Computed values

transition-state theory on optB88-vdW//r2SCAN+rVV10 predicts that the reaction Ru(chd)(CO)3 → Ru(chd)(CO)2* + CO* (Ru(chd)(CO)3 = tricarbonyl(1,3-cyclohexadiene)ruthenium) on pristine (100) surface of TiN (1.16 nm² cell, gas at 10 Pa) (remark: r2SCAN+rVV10 missed its lab check on sticking probabilities; the product can fall back, so it assumes a further step that takes 1 s) has a log10 of net reaction events per site per second at 150 °C, disregarding competing reactions of 1.0, a log10 of net reaction events per site per second at 250 °C, disregarding competing reactions of -2.1, a log10 of net reaction events per site per second at 350 °C, disregarding competing reactions of -4.2 and a log10 of net reaction events per site per second at 450 °C, disregarding competing reactions of -5.7.
DD-PBE0 on HSE06 geometries gives the complex formed by substitutional tin and interstitial carbon in Si-I (charge -1, spin 1/2, about Cs symmetry, nucleus: Si with 4 Si at 2.35 to 2.36 Å, 4.17 Å from the atom with the most spin) (remark: probably depends on the cell's size) a ∫(ρ↑ − ρ↓) dV over the atom's Voronoi cell of 0.003 electrons.
RPBE//rev-vdW-DF2 predicts that the reaction N2H4* + I* → NH2NH* + HI* on Mo(110) (remark: not checked against measurements) has a reaction energy with each species adsorbed separately of 1.25 eV.
LAK ΔSCF on r2SCAN geometries predicts that an O atom (neighbours Ga at 1.84 Å (which has 4 O), Ga at 1.86 Å (4 O), In at 2.19 Å (5 O)) in a-InGaZnO4 cooled at a rate of 3 × 10¹² K/s (defect-free, quenched sample 2) (remark: not checked against measurements; a learned potential made the glass) has a XPS chemical shift ΔE_b of the O 1s level relative to its mean in the defect-free film of 0.40 eV.
PBEsol on rescaled r2SCAN geometries gives a substrate-free layer, 1.18 nm thick, parallel to the (001) plane of NbAs in I41md (8 atomic layers, unlike faces with the top one Nb-terminated, with 8.3 O atoms/nm² adsorbed in an ordered layer on the top face, 300 K, current along the less conductive in-plane <100> axis) (remark: not checked against measurements) a Sharvin conductance per unit width with E_F shifted by -0.2 eV of 6.43 G₀/nm, a Sharvin conductance per unit width with E_F shifted by -0.1 eV of 6.10 G₀/nm, a Sharvin conductance per unit width with E_F shifted by +0.1 eV of 3.94 G₀/nm and a Sharvin conductance per unit width with E_F shifted by +0.2 eV of 3.83 G₀/nm.
r2SCAN on r2SCAN+rVV10 geometries gives a Si atom (in a molecule with no bond to the surface; bonded to 3 O and C) of intact adsorbed SiPh(OMe)3 on non-crystalline SiO2 carrying 4.1 OH per nm² of surface (coverage 0.69 per nm²) (remark: one small patch, and a learned potential made the glass; the surface is metastable, as it has a lower form) a ground-state Bader charge of Si of 3.09 e, a q_Bader(Si) with the core hole (hole charge included) of 2.97 e and a Bader electrons gained by the adsorbate upon core-hole creation (overestimates the charge transfer) of 0.07.
r²SCAN predicts that an O atom (bonded to 3 Ga; 3.75 Å from the defect) at interstitial H (charge +1; as a hydroxyl; nearest metals Zn at 2.2 Å, Zn at 2.4 Å, Zn at 2.5 Å, Ga at 2.7 Å and Zn at 2.9 Å) in a-GaZnO (Ga:Zn = 2:1) (remark: such values missed their lab check; a learned potential made the glass) has a ¹⁷O quadrupole coupling constant (C_Q) of 5.63 MHz and a η (EFG) of 0.37.
RPBE + defect scattering theory gives Rh on Co's site in CoSi2 in Fm-3m (remark: not checked against measurements) a dρ_0/dc (c → 0) of 3.72 μΩ cm per at.%.
harmonic transition-state theory on optB88-vdW//rev-vdW-DF2 predicts that the reaction Rh(CH2CHCH)* → Rh* + CH2CHCH* on Si-terminated MnP-type RhSi(011) (axes b < a < c) (remark: the same calculation in rev-vdW-DF2 missed its lab check on barriers; DFT didn't follow the whole path) has a log10(k_f/s⁻¹) at 200 °C of 9.7, a log10(k_f/s⁻¹) at 300 °C of 10.3, a log10(k_f/s⁻¹) at 400 °C of 10.7 and a lg(k_rev/s⁻¹) at 300 °C, site-normalised, unit coverages of 12.1.
optB88-vdW//rev-vdW-DF2 predicts that the reaction Ir(MeCp)* + O* → Ir* + cyclo[C(CH3)(O)CHCHCHCH]* on Ir(211) (remark: the same calculation in rev-vdW-DF2 missed its lab check; the saddle is only one stage's, and another may be higher; the barrier may be too low, as DFT didn't follow the whole path; DFT didn't follow the whole path) has a reaction barrier referenced to the separately adsorbed reactants of 3.16 eV.
PBE0-D3(BJ)/SMD//B3LYP-D4 with 12 explicit outer waters predicts that the formation of neutral [VOCl2(OH)(H2O)2] and H⁺ from the [VOCl2(H2O)3]⁺ cation in water (remark: the same calculation in ωB97M-V/SMD missed its lab check; the method's mean absolute error on like measurements is 2.2 log units; a species may have a lower form) has an acidity constant pK_a at 25 °C of -5.6.
r2SCAN+rVV10//rev-vdW-DF2 gives the reaction Al(N(CH3)2)(Me-amd)* → Al(N(CH3)2)* + Me-amd* on Al-terminated RuAl(100) (Me-amd: N,N'-dimethylacetamidinate) (remark: the same calculation in rev-vdW-DF2 missed its lab check) an E_TS − E_IS, with the adsorbed reactant as initial state of 0.64 eV.
HISS gives a Si dangling bond back-bonded to three O atoms near the interface of SiO2 on Si0.75Ge0.25(001) strained to Si (3.6 Å into the amorphous SiO2 from interface 2, total charge 0, reaction: Si-Cl + H2O → Si-OH + HCl) (remark: one path at one site in one model; the reactants have a lower arrangement; not checked against measurements) an activation barrier in the forward direction of 1.21 eV and an energy difference between final and initial states, E_f − E_i of -0.24 eV.
TASK on r2SCAN geometries predicts that 1.85 at.% Sn-substituted Si (Fd-3m, impurity density 9.2×10²⁰ cm⁻³) (periodic array of neutral dopants, at the undoped r2SCAN lattice, no spin-orbit coupling) (remark: not checked against measurements) has an electron–dopant coupling strength (RMS matrix element × cell volume, Δk = 1.09 Å⁻¹, 0.14 eV from the CB edge) of 10 eV Å³.
HSE06 (partly with r2SCAN force constants) + T-matrix and Boltzmann transport predicts that gold substituting for silicon in beta-Si3N4 (charge -3, Au relaxed off the site, no free-carrier scattering, 1e20 defects/cm³, averaged over directions) (remark: the same calculation in r2SCAN missed its lab check on dopants that give free carriers; the defect's scattering is probably a little low; this method makes the pure crystal's conductivity far too high) has a phonon thermal conductivity at 300 K with defect-induced force-constant changes but no mass difference of 68.2 W/mK.
LDA predicts that polar orthorhombic (Pca21) ZrO2 with Y on 6.25% of the cation sites and compensating vacancies on 1.56% of the O sites ((001) film at -2% biaxial strain, one quasi-random Zr30Y2O63 cell, lowest unconstrained path found for polarization reversal in 32 formula units) (remark: not checked against measurements) has an activation barrier for ferroelectric switching of 17.3 meV per formula unit.